First-principles data

MgZrNb<sub>2</sub>O<sub>8</sub> [#3], temperature: 300
functional: Boltzmann equation in r²SCAN
directionally averaged lattice thermal conductivity κ<sub>L</sub> at 300 K from the r2SCAN phonon BTE: 4.37 W/m-K
lowest directional κ<sub>L</sub> at 300 K (r2SCAN): 2.85 W/m-K
anisotropy factor κ<sub>lat</sub>(max)/κ<sub>lat</sub>(min) at T = 300 K from the BTE with the r2SCAN meta-GGA: 2.06
average relative linewidth ⟨Γ/ω⟩ at 300 K from the r2SCAN phonon Boltzmann equation: 2.64 %
r2SCAN BTE coherent share of κ<sub>lat</sub> at 300 K: 11.57 %

ZnInAsTe [#24], temperature: 300
functional: Boltzmann equation in r²SCAN
directionally averaged lattice thermal conductivity κ<sub>L</sub> at 300 K from the r2SCAN phonon BTE: 7.41 W/m-K
r2SCAN BTE phonon thermal conductivity κ<sub>ph</sub> in the direction of poorest heat conduction at 300 K: 6.38 W/m-K
anisotropy factor κ<sub>lat</sub>(max)/κ<sub>lat</sub>(min) at T = 300 K from the BTE with the r2SCAN meta-GGA: 1.24
mean fractional phonon linewidth ⟨Γ/ω⟩ at T = 300 K from r²SCAN: 1.4 %
off-diagonal share of κ<sub>lat</sub> at 300 K with the r2SCAN meta-GGA: 1.10 %

AgMg<sub>2</sub>InSe<sub>4</sub> [#31], temperature: 300
functional: Boltzmann equation in r²SCAN
directionally averaged lattice thermal conductivity κ<sub>L</sub> at 300 K from the r2SCAN phonon BTE: 1.98 W/m-K
lowest directional κ<sub>L</sub> at 300 K (r2SCAN): 1.75 W/m-K
anisotropy factor κ<sub>lat</sub>(max)/κ<sub>lat</sub>(min) at T = 300 K from the BTE with the r2SCAN meta-GGA: 1.25
average relative linewidth ⟨Γ/ω⟩ at 300 K from the r2SCAN phonon Boltzmann equation: 1.99 %
r2SCAN BTE coherent share of κ<sub>lat</sub> at 300 K: 5.06 %

Si<sub>2</sub>Se [#63], temperature: 300, grain: 1
functional: Boltzmann equation in r²SCAN+rVV10
remark: without scattering by electrons
directionally averaged lattice thermal conductivity κ<sub>L</sub> at 300 K from the r2SCAN phonon BTE: 20.21 W/m-K
r2SCAN BTE phonon thermal conductivity κ<sub>ph</sub> in the direction of poorest heat conduction at 300 K: 2.02 W/m-K
anisotropy factor κ<sub>lat</sub>(max)/κ<sub>lat</sub>(min) at T = 300 K from the BTE with the r2SCAN meta-GGA: 15.71
average lattice thermal conductivity at 300 K for a grain size of 1 nm (BTE, r2SCAN): 0.849 W/m-K

Mg<sub>2</sub>Ge<sub>2</sub>As<sub>3</sub>P [#5]
functional: Boltzmann equation in r²SCAN
directionally averaged lattice thermal conductivity κ<sub>L</sub> at 300 K from the r2SCAN phonon BTE: 14.27 W/m-K
r2SCAN BTE phonon thermal conductivity κ<sub>ph</sub> in the direction of poorest heat conduction at 300 K: 13.51 W/m-K
anisotropy factor κ<sub>lat</sub>(max)/κ<sub>lat</sub>(min) at T = 300 K from the BTE with the r2SCAN meta-GGA: 1.14
average relative linewidth ⟨Γ/ω⟩ at 300 K from the r2SCAN phonon Boltzmann equation: 0.76 %
r2SCAN BTE coherent share of κ<sub>lat</sub> at 300 K: 0.53 %

Mg<sub>2</sub>Cd<sub>3</sub>TeS<sub>4</sub> [#36], temperature: 300, grain: 20
functional: Boltzmann equation in r²SCAN
directionally averaged lattice thermal conductivity κ<sub>L</sub> at 300 K from the r2SCAN phonon BTE: 3.23 W/m-K
r2SCAN BTE phonon thermal conductivity κ<sub>ph</sub> in the direction of poorest heat conduction at 300 K: 2.53 W/m-K
anisotropy factor κ<sub>lat</sub>(max)/κ<sub>lat</sub>(min) at T = 300 K from the BTE with the r2SCAN meta-GGA: 1.63
average relative linewidth ⟨Γ/ω⟩ at 300 K from the r2SCAN phonon Boltzmann equation: 1.57 %
r2SCAN BTE coherent share of κ<sub>lat</sub> at 300 K: 4.32 %
mean phonon thermal conductivity κ<sub>ph</sub> at 300 K and 20 nm grain size calculated with the r2SCAN functional: 0.923 W/m-K

Cu<sub>2</sub>In<sub>2</sub>SiS<sub>6</sub> [#5], temperature: 300
functional: Boltzmann equation in r²SCAN
directionally averaged lattice thermal conductivity κ<sub>L</sub> at 300 K from the r2SCAN phonon BTE: 6.08 W/m-K
r2SCAN BTE phonon thermal conductivity κ<sub>ph</sub> in the direction of poorest heat conduction at 300 K: 5.81 W/m-K
anisotropy factor κ<sub>lat</sub>(max)/κ<sub>lat</sub>(min) at T = 300 K from the BTE with the r2SCAN meta-GGA: 1.13
average relative linewidth ⟨Γ/ω⟩ at 300 K from the r2SCAN phonon Boltzmann equation: 2.72 %
r2SCAN BTE coherent share of κ<sub>lat</sub> at 300 K: 1.83 %

Zr<sub>3</sub>SnO<sub>8</sub> [#1], temperature: 300
functional: Boltzmann equation in r²SCAN
directionally averaged lattice thermal conductivity κ<sub>L</sub> at 300 K from the r2SCAN phonon BTE: 6.77 W/m-K
lowest directional κ<sub>L</sub> at 300 K (r2SCAN): 6.10 W/m-K
anisotropy factor κ<sub>lat</sub>(max)/κ<sub>lat</sub>(min) at T = 300 K from the BTE with the r2SCAN meta-GGA: 1.24
average relative linewidth ⟨Γ/ω⟩ at 300 K from the r2SCAN phonon Boltzmann equation: 1.80 %
r2SCAN BTE coherent share of κ<sub>lat</sub> at 300 K: 6.00 %

Mg2VO3 [I4/mmm], temperature: 300
functional: Boltzmann equation in r²SCAN
remark: without scattering by spins
directionally averaged lattice thermal conductivity κ<sub>L</sub> at 300 K from the r2SCAN phonon BTE: 33.49 W/m-K
lowest directional κ<sub>L</sub> at 300 K (r2SCAN): 22.78 W/m-K
anisotropy factor κ<sub>lat</sub>(max)/κ<sub>lat</sub>(min) at T = 300 K from the BTE with the r2SCAN meta-GGA: 1.71

AgCuZnSnTe4 [I-4], temperature: 300
functional: Boltzmann equation in r²SCAN
directionally averaged lattice thermal conductivity κ<sub>L</sub> at 300 K from the r2SCAN phonon BTE: 3.52 W/m-K
r2SCAN BTE phonon thermal conductivity κ<sub>ph</sub> in the direction of poorest heat conduction at 300 K: 3.36 W/m-K
anisotropy factor κ<sub>lat</sub>(max)/κ<sub>lat</sub>(min) at T = 300 K from the BTE with the r2SCAN meta-GGA: 1.07
mean fractional phonon linewidth ⟨Γ/ω⟩ at T = 300 K from r²SCAN: 2.3 %

CdBe4Te5 [I-4], temperature: 300
functional: Boltzmann equation in r²SCAN+rVV10
directionally averaged lattice thermal conductivity κ<sub>L</sub> at 300 K from the r2SCAN phonon BTE: 11.84 W/m-K
r2SCAN BTE phonon thermal conductivity κ<sub>ph</sub> in the direction of poorest heat conduction at 300 K: 11.46 W/m-K
anisotropy factor κ<sub>lat</sub>(max)/κ<sub>lat</sub>(min) at T = 300 K from the BTE with the r2SCAN meta-GGA: 1.05
mean phonon Γ/ω (r2SCAN+vdW, 300 K): 0.6 %

Ga<sub>2</sub>AlN<sub>3</sub> [#36], temperature: 300, grain: 20
functional: Boltzmann equation in r²SCAN
directionally averaged lattice thermal conductivity κ<sub>L</sub> at 300 K from the r2SCAN phonon BTE: 118.71 W/m-K
r2SCAN BTE phonon thermal conductivity κ<sub>ph</sub> in the direction of poorest heat conduction at 300 K: 111.88 W/m-K
anisotropy factor κ<sub>lat</sub>(max)/κ<sub>lat</sub>(min) at T = 300 K from the BTE with the r2SCAN meta-GGA: 1.11
average relative linewidth ⟨Γ/ω⟩ at 300 K from the r2SCAN phonon Boltzmann equation: 0.33 %
r2SCAN BTE coherent share of κ<sub>lat</sub> at 300 K: 0.10 %
mean phonon thermal conductivity κ<sub>ph</sub> at 300 K and 20 nm grain size calculated with the r2SCAN functional: 9.89 W/m-K

Cu<sub>2</sub>CdSiTeS<sub>3</sub> [#31], temperature: 300
functional: Boltzmann equation in r²SCAN
directionally averaged lattice thermal conductivity κ<sub>L</sub> at 300 K from the r2SCAN phonon BTE: 2.62 W/m-K
lowest directional κ<sub>L</sub> at 300 K (r2SCAN): 2.18 W/m-K
ratio of the largest to the smallest principal lattice thermal conductivity at 300 K calculated with r2SCAN: 1.34
mean fractional phonon linewidth ⟨Γ/ω⟩ at T = 300 K from r²SCAN: 3.4 %
r2SCAN BTE coherent share of κ<sub>lat</sub> at 300 K: 3.70 %

BiCuTe<sub>2</sub> [#156], temperature: 300
functional: Boltzmann equation in r²SCAN+rVV10
directionally averaged lattice thermal conductivity κ<sub>L</sub> at 300 K from the r2SCAN phonon BTE: 1.43 W/m-K
r2SCAN BTE phonon thermal conductivity κ<sub>ph</sub> in the direction of poorest heat conduction at 300 K: 1.12 W/m-K
anisotropy factor κ<sub>lat</sub>(max)/κ<sub>lat</sub>(min) at T = 300 K from the BTE with the r2SCAN meta-GGA: 1.41
average relative linewidth ⟨Γ/ω⟩ at 300 K from the r2SCAN phonon Boltzmann equation: 4.26 %
r2SCAN BTE coherent share of κ<sub>lat</sub> at 300 K: 5.35 %

Tm5Pt2Te2 [Cmcm], temperature: 300
functional: Boltzmann equation in r²SCAN
remark: without scattering by electrons; metallic, and in good metals electrons carry most of the heat; the lattice part leaves out scattering by electrons, so may be too high
directionally averaged lattice thermal conductivity κ<sub>L</sub> at 300 K from the r2SCAN phonon BTE: 1.05 W/m-K
lowest directional κ<sub>L</sub> at 300 K (r2SCAN): 0.76 W/m-K
ratio of the largest to the smallest principal lattice thermal conductivity at 300 K calculated with r2SCAN: 1.84

Mg<sub>2</sub>CdSe<sub>3</sub> [#36], temperature: 300
functional: Boltzmann equation in r²SCAN
directionally averaged lattice thermal conductivity κ<sub>L</sub> at 300 K from the r2SCAN phonon BTE: 5.89 W/m-K
lowest directional κ<sub>L</sub> at 300 K (r2SCAN): 5.24 W/m-K
ratio of the largest to the smallest principal lattice thermal conductivity at 300 K calculated with r2SCAN: 1.28
mean fractional phonon linewidth ⟨Γ/ω⟩ at T = 300 K from r²SCAN: 1.0 %
r2SCAN BTE coherent share of κ<sub>lat</sub> at 300 K: 1.58 %